Computed values

tantalum niobium tungsten carbide (TaNbWC2) (space group P2/m); r²SCAN; energy of formation: -0.49 eV/atom
intermetallic PtAg2Cu (space group Cmmm); r²SCAN; energy of formation: 0.03 eV/atom
intermetallic Zr2CoAl8 (space group P4/mmm); r²SCAN; energy of formation: -0.51 eV/atom
Na3LiH4 (space group Pm-3m); GGA-PBEsol; energy of formation: -0.24 eV/atom
Sn2Pb2TeSSe2 (space group Pm); LAK (remark: doubtful: it includes the strain energy of another functional's geometry); energy of formation: -0.47 eV/atom
titanium gallium nitride (Ti2GaN) (space group R3m); HSE; energy of formation: -1.28 eV/atom
NaAsSe2 (space group R3m); LAK; energy of formation: -0.47 eV/atom
InGa3Sb3As (space group Pm); GGA-PBEsol; energy of formation: -0.13 eV/atom